{"formula": "CaAgAsS₄", "sg": "I-4", "xc": "revPBE0", "theoretical band gap [eV]": 3.49}